Crystal & Case & Method & Remark & min E_seg vs. substitutional solute in bulk Al (E_seg < 0: segregation favored) [eV] \\
\hline
zinc at the Σ5 (310)[001] symmetric tilt grain boundary in fcc aluminum & one solute atom per 1.01 nm² & RPBE & the same calculation in r2SCAN missed its lab check & -0.13 \\